Simulation summary

- tetragonal Ta4FeCo (I422), neutral interstitial hydrogen atom (H_i), calculated in a cell of 24 atoms: vdW-DF3-opt2 N(E) within ~0.4 eV of E_F 0.977 states/eV per atom
- 6H-BaFeO3 (P63/mmc), Ru substituting for Fe (site 2 of 2), 1 in 6: DFT-r2SCAN N(E) within ~0.4 eV of E_F 0.224 states/eV per atom, spin polarization near the Fermi level -86.73 %, total magnetization of the cell 20 μB, maximum spin magnetic moment on a single atom 3.836 μB